adsorbed cyclo-C(CHC)CHCHCHCH on the (10-11) surface of ruthenium / rev-vdW-DF2 / shortest bond from adsorbate C to surface Ru 2.04 Å / longest C-C bond length within the adsorbate 1.47 Å